First-principles data

When a substitutional P impurity at the O site (P$_{\mathrm{O}}$) in m-hafnium oxide (threefold O site, charge +1, P relaxed off the site, like an interstitial beside a vacancy, no free-carrier scattering, 1e20 defects/cm³, axes a < b < c) is calculated with PBEsol (partly with r²SCAN force constants) + T-matrix and Boltzmann transport (remark: the same calculation in r2SCAN missed its lab check on dopants that give free carriers; the defect's scattering is probably a little low; the host's anharmonic force constants fit less well than usual), the lattice thermal conductivity at 300 K (along a) is 9.94 W/(m K), the lattice thermal conductivity at 300 K (along b) is 11.1 W/(m K) and the lattice thermal conductivity at 300 K (perpendicular to a and b) is 8.71 W/(m K).

We ran transition-state theory on r²SCAN+rVV10 on one Xe atom in amorphous GeSe2 (at one cell's bottleneck, centred 2.04 Å from the nearest atom of the undisturbed glass, closest contact Xe to Se 3.29 Å) (remark: not checked against measurements; a learned potential made the glass; the top is approximate, as no saddle converged; uncertain by an order of magnitude or more; a real film may be far more permeable) and found that its log10 of the permeability in mol/(m s Pa) (that cell's, dilute gas, 25 °C) is -35.4, its log10 of the permeability in mol/(m s Pa) (that cell's, dilute gas, 200 °C) is -27.5 and its log10 of the permeability in mol/(m s Pa) (that cell's, dilute gas, 400 °C) is -23.5.

We ran r²SCAN+rVV10 on the removal of one surface atom as SiO(g) on initially adsorbate-free CoSi$_{2}$(111) with an outermost Si-Co-Si trilayer, bearing 16.4 adsorbed O atoms per nm² (1.10 nm² cell) (remark: not checked against measurements; a rebuilt layer, which a real surface needn't reach; an upper bound; r2SCAN+rVV10's magnetism here may be an artefact; the slab may be too thin) and found that its removal energy (at the easiest site found, with any ligands taken from the surface) is 5.55 eV.

We ran optB88-vdW//rev-vdW-DF2 on the splitting of surface-bound SiI$_{3}$OCH(CH$_{3}$)$_{2}$ into surface-bound SiI$_{2}$OCH(CH$_{3}$)$_{2}$ and one iodine adatom on the silicon/titanium-terminated (131) face of C54 TiSi$_{2}$ (a-axis shortest, c-axis longest) (remark: not checked against measurements; an adsorbate has partly split) and found that its reaction energy (each species adsorbed separately) is -1.28 eV.

When OH adsorbed on Al/Ru-terminated RuAl(110) is calculated with r²SCAN+rVV10//rev-vdW-DF2 (remark: the same calculation in rev-vdW-DF2 missed its lab check; the slab's lower magnetic state isn't used), the formation energy (against H2O(g) and H2(g)) is -0.86 eV.

We ran rev-vdW-DF2 on HI adsorbed on Al-terminated Ni2Al3(10-11) (remark: this method missed its lab check; some starts fell apart, so it may be short-lived) and found that its adsorption energy (negative if bound) is -0.44 eV.

When an O atom (neighbours Zn at 1.95 Å (which has 4 O), Zn at 2.00 Å (4 O), Ga at 2.04 Å (4 O), Zn at 2.05 Å (4 O); 2.57 Å from the defect) at interstitial H (charge -1; as H on metal; nearest metals Ga at 1.7 Å, Zn at 1.7 Å, Ga at 2.6 Å, Zn at 2.9 Å and Zn at 3.3 Å) in non-crystalline Ga-Zn oxide of metal composition Ga:Zn = 1:2 is calculated with r²SCAN ΔSCF (remark: not checked against measurements; a learned potential made the glass; usually not the lowest form at this charge; without the cell's charged background, about 0.2 eV higher per unit of positive charge), the core-level O 1s binding-energy shift (relative to its element's mean in the defect-free film) is -0.01 eV.

When gaseous Al(vinyl)3 (name: trivinylaluminium) is calculated with binary-encounter-Bethe (BEB) theory on Hartree-Fock orbitals with an ωB97M-V threshold (remark: this method missed its lab check), the peak total electron-impact ionization cross section is 18.1 Å².

When InP (110) surface, bare before adsorption, with 8.2 × 10¹⁴ O atoms/cm² adsorbed (1.47 nm² cell) is calculated with rev-vdW-DF2//r²SCAN+rVV10 (remark: a rebuilt layer, which a real surface needn't reach; r2SCAN+rVV10 missed its lab check on level shifts), the shift of the vacuum level from the unmodified surface (against the potential deep in the slab) is 0.10 eV.

We ran HSE06 hybrid DFT on a substitutional Cr impurity at the Ti site (Cr$_{\mathrm{Ti}}$) in rutile titanium dioxide (space group P4$_{2}$/mnm) (charge 0, spin 1, about C2 symmetry) and found that its net spin on all the Cr atoms is 2.03 electrons, its net spin on all the O atoms is -0.10 electrons and its net spin on all the Ti atoms is 0.07 electrons.

We ran r²SCAN+rVV10//rev-vdW-DF2 on the reaction Zn(Me-amd)(C$_{2}$H$_{5}$)* → Zn(C$_{2}$H$_{5}$)* + Me-amd* on Ni(111) (Me-amd: N,N'-dimethylacetamidinate) (remark: the same calculation in rev-vdW-DF2 missed its lab check; no saddle was found on the path) and found that its energy of the proposed path's top above the adsorbed reactant is 0.01 eV and its energy of the proposed path's top relative to the gas-phase reactant is -2.88 eV.

We ran ωB97M-V/C-PCM//B3LYP-D4 on the aqueous cleavage of the Si-O bond of Si(OH)3-OSi(CH3)3 (a cluster model of a silylated oxide or low-k film) by H3PO4 (3 further explicit waters, etchant at 1 mol/L, an alternative to the lowest path found, associative path) (remark: this method missed its lab check) and found that its Gibbs energy barrier at 25 °C (largest rise from the reactants or any minimum reached first) is 82.8 kJ/mol.

We ran r²SCAN molecular dynamics on the recoil ejection of SiHBr from the surface of initially bare Si(100), with buckled dimers (p(2×2)), then modified (added HBr: 5.1 per nm²) (kick along the outward normal to the group SiHBr as a whole, which has 2 Si-Si bonds to the surface and whose Si lies 2.12 Å below the highest atom, 1.18 nm² cell at 0 K, one trajectory after a recoil of 10.37 eV) and found that its greatest force pulling the SiHBr back is 3.62 eV/Å, its rise of the SiHBr at the greatest force is 1.23 Å, its angle of its flight from the normal (as the SiHBr comes clear) is 6 degrees, its kinetic energy of its lateral motion (as the SiHBr comes clear) is 0.02 eV, its kinetic energy of its rotation and vibration (as the SiHBr comes clear) is 1.29 eV and its kinetic energy of the slab (as the SiHBr comes clear) is 1.29 eV.

We ran r²SCAN ΔSCF on r²SCAN+rVV10 geometries on a surface Co atom (bonded to 9 Co, and to C and O of the adsorbate; 0.1 Å above the adsorbate-free surface's top heavy atom) beside intact adsorbed butanal on bare Co(0001) (coverage 1.19 per nm²) (remark: its lab check passed, but had no case like this; its calibration, in a metal, may not carry over; about the mean of a spin-split line) and found that its core-level Co 2p3/2 binding energy (from the Fermi level, calibrated to one measured line) is 778.42 eV.

When cleavage through a sheet of V on Mo sites in the (001) plane of MoSi2 (space group I4/mmm) (C11b structure, 2.44 V per nm² or 1 per 4 primitive cells of the plane, neutral cell, cut between atomic planes 1.33 Å apart, with Si outermost on both sides, with V on the relaxed surface after cleaving) is calculated with r2SCAN meta-GGA, the Bader charge of V is 0.85 e, the shortest V-Si distance is 2.532 Å, the height of V above the outermost host atom is -1.14 Å and the magnetic moment of V is 0.88 μB.

When the gas-phase protolysis Cu(P(CH3)3)Cp + N2H4 → Cu(P(CH3)3)(NH2NH) + CpH is calculated with r²SCAN-D4//ωB97X-D3(BJ) (remark: the same calculation in ωB97M-V missed its lab check on transition metals' reaction enthalpies), the reaction enthalpy at 298 K is 114.4 kJ/mol.

We ran HSE06 ΔSCF on r²SCAN+rVV10 geometries on a Cl atom (bonded to Al; accepting 2 H bonds from O) of intact adsorbed [AlMe2Cl]2 on (101) surface of α-cristobalite SiO$_{2}$ with a single-silanol density of 4.9 nm⁻² (coverage 0.61 per nm²) (remark: its lab check passed, but had no case like this; partly dissociated, with a bond stretched by over 18%) and found that its core-level Cl 2p3/2 binding energy (from the vacuum level of the adsorbate-free surface, calibrated to one measured line) is 204.72 eV.

We ran r2SCAN meta-GGA on a Zn atom (with a share of the trapped electrons; neighbours O at 2.06, 2.16, 2.21, 2.22 and 2.41 Å; nearest metal Ga at 2.56 Å; 5.58 Å from the defect) at interstitial H (charge -1; as a hydroxyl; nearest metals Ga at 2.4 Å, Ga at 2.6 Å, Zn at 2.7 Å, Ga at 2.8 Å and In at 3.0 Å) in amorphous oxide with a metal composition of In:Ga:Zn = 1:4:1 (remark: such values missed their lab check; a learned potential made the glass; it may ionize in a larger cell; metals trap two of the electrons, and in HSE06 such forms are almost never as stable as charge +1) and found that its quadrupole coupling C_Q of ⁶⁷Zn is -7.8 MHz and its field-gradient asymmetry η is 0.84.

We ran r2SCAN meta-GGA on Ni on Ga's site at the Ga core of the Frank partial of vacancy type in GaAs (space group F-43m) (Burgers vector 1/3⟨111⟩, line along ⟨110⟩, fault plane (111), lowest core structure found, one defect per 16.0 Å of line) (remark: this method missed its lab check in Si) and found that its binding energy to the dislocation (positive if they attract, Fermi level 0.09 eV above the valence band) is 0.81 eV and its binding energy to the dislocation (positive if they attract, Fermi level 0.85 eV above the valence band) is 0.94 eV.

We ran r2SCAN meta-GGA on an O atom (bonded to 3 Ga; 3.36 Å from the defect) at interstitial H (charge +1; as a hydroxyl; nearest metals Ga at 2.3 Å, Ga at 2.5 Å, Ga at 2.5 Å, Ga at 2.9 Å and Zn at 3.0 Å) in amorphous oxide with a metal composition of In:Ga:Zn = 2:3:1 (remark: not checked against measurements; a learned potential made the glass; includes a lasting rearrangement of the glass; without the cell's charged background, about 0.2 eV higher per unit of positive charge; with the core hole its sign may differ) and found that its initial-state O 1s binding-energy shift (relative to its element's mean in the defect-free film) is -0.19 eV and its initial-state O 1s binding-energy shift (relative to the same atom without the defect) is 0.01 eV.

When an O atom (of a hydroxyl; neighbours Zn at 2.01 Å (which has 4 O), Zn at 2.13 Å (4 O), In at 2.28 Å (5 O); H at 1.031 Å; 1.03 Å from the defect) at interstitial H (charge -1; as a hydroxyl; nearest metals Zn at 2.3 Å, In at 2.5 Å, Zn at 2.5 Å, In at 2.7 Å and In at 3.0 Å) in amorphous oxide with a metal composition of In:Ga:Zn = 3:1:1 is calculated with HSE06 on r²SCAN geometries (remark: such values missed their lab check; a learned potential made the glass; metals trap two of the electrons, and in HSE06 such forms are almost never as stable as charge +1), the quadrupole coupling C_Q of ¹⁷O is -2.89 MHz and the field-gradient asymmetry η is 0.74.

We ran r²SCAN ΔSCF on r²SCAN+rVV10 geometries on a Cl atom (bonded to P; one of 3 alike) of intact adsorbed POCl3 on pristine copper (111) substrate (coverage 1.14 per nm²) (remark: not checked against measurements; at best metastable, as a reacted form is lower) and found that its core-level Cl 2p3/2 binding-energy shift (relative to Cl bonded to P in gaseous POCl3, after adding the adsorbate-free surface's work function) is -1.87 eV, its initial-state part of the Cl 2p3/2 shift (relative to Cl bonded to P in gaseous POCl3, after adding the adsorbate-free surface's work function) is 1.10 eV and its final-state (screening) part of the Cl 2p3/2 shift (relative to Cl bonded to P in gaseous POCl3, after adding the adsorbate-free surface's work function) is -2.97 eV.

We ran r²SCAN ΔSCF on r²SCAN+rVV10 geometries on a surface O atom (bonded to H and Zn, and to Hf of the adsorbate; donating an H bond to O; 0.1 Å below the adsorbate-free surface's top heavy atom) beside the adsorbed product of the step O-H* + Hf(NMe2)4 → O-Hf(NMe2)3* + HNMe2 on hydroxylated wurtzite ZnO(10-10), with 3.0 terminal OH, 3.0 bridging OH and 3.0 H2O per nm² (coverage 0.75 per nm²) (remark: its lab check passed, but had no case like this; the product may have lower forms) and found that its core-level O 1s binding energy (from the vacuum level of the adsorbate-free surface, calibrated to one measured line) is 535.50 eV, its core-level O 1s binding-energy shift (relative to the substrate's own line) is 0.55 eV, its initial-state part of the O 1s shift (relative to the substrate's own line) is -0.37 eV and its final-state (screening) part of the O 1s shift (relative to the substrate's own line) is 0.92 eV.

We ran PBEsol on HSE06 geometries on a substitutional Zn impurity at the Ga site complexed with a substitutional Be impurity at the Ga site (Zn$_{\mathrm{Ga}}$–Be$_{\mathrm{Ga}}$) in alpha-gallium nitride (charge -1, spin 1/2, about C1 symmetry, nucleus: Ga with 4 N at 1.93 to 1.96 Å, 1.96 Å from the atom with the most spin) (remark: the isotropic part lacks core polarization) and found that its isotropic ⁶⁹Ga hyperfine coupling a is -67.6 MHz and its axial ⁶⁹Ga hyperfine coupling b (A∥ = a + 2b) is 2.42 MHz.

When barium-doped HfO$_{2}$, monoclinic P21/c polymorph, 6.25% cation-site substitution, 3.12% of O sites vacant as compensation (clamped to the polar phase's (001) plane at -2% biaxial strain, in its own lowest orientation, one quasi-random Hf30Ba2O62 cell) is calculated with DFT-LDA (remark: not checked against measurements; the monoclinic phase is strongly distorted), the mean static permittivity (at fixed strain) is 18.9, the static permittivity normal to the film (at fixed strain, with its long axis along the film's normal and its twofold axis in the film's plane) is 16.9, the mean optical permittivity is 4.96, the lowest principal static permittivity (at fixed strain) is 16.2, the middle principal static permittivity (at fixed strain) is 17.4 and the highest principal static permittivity (at fixed strain) is 23.0.

We ran r2SCAN meta-GGA on an O vacancy with one H inside, in amorphous InSnO (cation ratio In:Sn = 1:1) (charge -1, with H bonded to Sn at 1.81 Å, In at 2.29 Å, and 2.59 Å from the nearest O) (remark: a learned potential made the glass; this method's wavenumbers just missed their lab check) and found that its highest harmonic wavenumber of H is 1419 cm-1 and its Bader charge of H is -0.43 e.

When an O atom (bonded to 2 In and 1 Ga; to 2 In, 1 Ga and 1 Zn without the defect; 1.50 Å from the defect) at interstitial H (charge +1; as a hydroxyl; nearest metals Zn at 2.3 Å, Zn at 2.4 Å, Zn at 2.5 Å, Ga at 2.6 Å and In at 2.9 Å) in a-InGaZnO$_{4}$ model prepared by cooling at 3 K/ps is calculated with LAK on r²SCAN geometries (remark: such values missed their lab check; a learned potential made the glass; includes a lasting rearrangement of the glass), the quadrupole coupling C_Q of ¹⁷O is -3.28 MHz.

We ran HSE06 hybrid DFT on Co in an interstitial position (Co$_{\mathrm{i}}$) in hexagonal lanthanum oxide (space group P-3m1) (remark: a lower state may be missing; less sure for a partly filled d or f shell; r2SCAN misplaces the host's 4f levels; a charge may not be stable; the host's gap may be too narrow; this method missed its lab check) and found that its transition level above valence band (0/-1) is 4.36 eV, its transition level below conduction band (0/-1) is 0.88 eV, its transition level above valence band (-1/-3) is 4.97 eV and its transition level below conduction band (-1/-3) is 0.27 eV.

When C on Al's site next to Zn on Al's site in alpha-Al2O3 (space group R-3c) (charge +1, spin 1/2, about C1 symmetry, nucleus: Zn with 5 O at 1.93 to 2.14 Å, part of the defect, 1.94 Å from the atom with the most spin) is calculated with PBEsol on HSE06 geometries (remark: the isotropic part lacks core polarization), the isotropic ⁶⁷Zn hyperfine coupling a is -19.9 MHz and the axial ⁶⁷Zn hyperfine coupling b (A∥ = a + 2b) is 7.69 MHz.

We ran r2SCAN meta-GGA on an O atom (bonded to 1 Ga and 3 Zn; 3.55 Å from the defect) at interstitial H (charge +1; as a hydroxyl; nearest metals Zn at 2.3 Å, Ga at 2.3 Å, Zn at 2.8 Å, Ga at 2.9 Å and Ga at 3.0 Å) in amorphous In-Ga-Zn oxide (In:Ga:Zn = 1:3:2) (remark: such values missed their lab check; a learned potential made the glass; includes a lasting rearrangement of the glass) and found that its quadrupole coupling C_Q of ¹⁷O is 2.74 MHz and its field-gradient asymmetry η is 0.78.

When Fe migration by the vacancy mechanism in TiC (space group Fm-3m) (on Ti's site, paired with a vacancy of Ti) is calculated with PBEsol on r²SCAN geometries (remark: not checked against measurements; an upper bound; a lower path may be missing; activation energies built on it missed their lab check), the migration barrier (in all three dimensions) is 6.39 eV and the top of the highest hop in which the guest moves (above the lowest guest-vacancy pair) is 6.27 eV.

We ran DD-PBE0 on HSE06 geometries on a substitutional Si impurity at the Zr site complexed with a substitutional C impurity at the O site (Si$_{\mathrm{Zr}}$–C$_{\mathrm{O}}$) in monoclinic zirconia (space group P2$_{1}$/c) (charge -1, spin 1/2, on the O site with 4 Zr at a mean 2.21 Å, about C1 symmetry, nucleus: Zr with 6 O at 2.03 to 2.35 Å and 1 C at 2.35 Å, 2.35 Å from the atom with the most spin) (remark: this charge is never the stable one; the isotropic part is numerically unsure by about 3 MHz; the isotropic part lacks core polarization) and found that its isotropic ⁹¹Zr hyperfine coupling a is -10.4 MHz.